Calculated properties

We ran TASK on oxygen vacancy (V_O) in the vicinity of the Al$_2$O$_3$/In$_{0.5}$Ga$_{0.5}$As(110) interface (1.8 Å into the amorphous Al2O3 from interface 2, the lower (110) face of In0.5Ga0.5As against Al2O3, at a site bonded to 3 Al) (remark: one site in one model; shallow levels aren't counted) and found that its stable charge across the gap of In0.5Ga0.5As is 0.00 e.